{"compound": "Cu3Os4O12", "space_group": "Im-3, #204", "method": "r²SCAN", "calculated energy gap [eV]": 0.0}
{"compound": "CaMnBeP2", "space_group": "P21/c, #14", "method": "HSE06", "calculated energy gap [eV]": 1.4}
{"compound": "Ta2MoO8", "space_group": "Cm, #8", "method": "r²SCAN", "calculated energy gap [eV]": 1.6}
{"compound": "BaFeTe3", "space_group": "Aea2, #41", "method": "r2SCAN+rVV10", "calculated energy gap [eV]": 0.6}
{"compound": "BiOsO4", "space_group": "Cmcm", "method": "HSE06", "calculated energy gap [eV]": 1.9}
{"compound": "RuIrO5", "space_group": "P21/c, #14", "method": "r2SCAN+rVV10", "calculated energy gap [eV]": 0.0}
{"compound": "dolomite-type MgSn(BO3)2", "method": "an optimally tuned hybrid with spin-orbit coupling", "calculated energy gap [eV]": 7.3}
{"compound": "Sr2Pb2MnFeTaWO12", "space_group": "Cc", "method": "HSE06", "calculated energy gap [eV]": 2.0}
{"compound": "Cr3GeC", "space_group": "Cmcm, #63", "method": "r²SCAN", "calculated energy gap [eV]": 0.0}
{"compound": "Zr6O6N2Se2S", "space_group": "P-3m1, #164", "method": "r2SCAN+rVV10", "calculated energy gap [eV]": 0.3}
{"compound": "Sc3InSe6", "space_group": "C2/m, #12", "method": "r2SCAN+rVV10", "calculated energy gap [eV]": 0.8}
{"compound": "Ba2CuTe3", "space_group": "P21/c, #14", "method": "r²SCAN", "calculated energy gap [eV]": 0.0}
{"compound": "AgZn2InTe4", "space_group": "I-4", "method": "HSE06", "calculated energy gap [eV]": 1.3}
{"compound": "In3WO6", "space_group": "R-3, #148", "method": "r²SCAN", "calculated energy gap [eV]": 0.6}
{"compound": "K18BiP5", "space_group": "Cm, #8", "method": "HSE06", "calculated energy gap [eV]": 0.8}
{"compound": "pure-silica chabazite (SiO2)", "method": "HSE06", "calculated energy gap [eV]": 7.5, "observed": "SiO2 (amorphous, fused silica): band gap 8.9 eV"}
{"compound": "Sn2C", "space_group": "P3m1", "method": "r²SCAN", "calculated energy gap [eV]": 0.0}
{"compound": "Li2Mg2Ni2IrO8", "space_group": "Cmm2, #35", "method": "r2SCAN+U", "calculated energy gap [eV]": 0.3}
{"compound": "RbKAgO(NO3)", "space_group": "Pca21, #29", "method": "HSE06", "calculated energy gap [eV]": 2.2}
{"compound": "ScIn5S4", "space_group": "Pnnm, #58", "method": "r2SCAN+rVV10", "calculated energy gap [eV]": 0.0}
{"compound": "TaO2F", "space_group": "P3121", "method": "HSE06", "calculated energy gap [eV]": 4.7, "observed": "TaO2F (Pm-3m): optical gap 4.1 eV (powder, diffuse reflectance)"}
{"compound": "ordered K2Hg0.5Cd0.5As0.5P0.5", "space_group": "R3m, #160", "method": "HSE06", "calculated energy gap [eV]": 1.7}
{"compound": "Li2SiO3", "space_group": "Cmc21, #36", "method": "HSE06", "calculated energy gap [eV]": 7.2}
{"compound": "Cu2NiO3", "space_group": "P-1, #2", "method": "r2SCAN+U", "calculated energy gap [eV]": 0.4}
{"compound": "La2Ni2Se5", "space_group": "Cmc21, #36", "method": "r2SCAN+rVV10", "calculated energy gap [eV]": 0.2}
{"compound": "Nb3V2Ge", "space_group": "C2/m, #12", "method": "r²SCAN", "calculated energy gap [eV]": 0.0}
{"compound": "Sr3LaWN5", "space_group": "P21/c", "method": "r²SCAN", "calculated energy gap [eV]": 2.1}
{"compound": "MgSc2O4", "space_group": "Pbam, #55", "method": "HSE06", "calculated energy gap [eV]": 4.1}
{"compound": "LiGaGeSiN4", "space_group": "I-4, #82", "method": "r2SCANh", "calculated energy gap [eV]": 4.4}
{"compound": "NiAl2TiO6", "space_group": "R3, #146", "method": "r2SCAN+U", "calculated energy gap [eV]": 3.2}
{"compound": "PtSnO4(CO2)", "space_group": "Pmn21, #31", "method": "r2SCAN+rVV10", "calculated energy gap [eV]": 0.8}
{"compound": "LiLa4ScTiO10", "space_group": "P21, #4", "method": "r²SCAN", "calculated energy gap [eV]": 3.9}